[r2SCAN meta-GGA] Zr4RuAu intermetallic (P4/mmm): volume = 20.1 Å³ per atom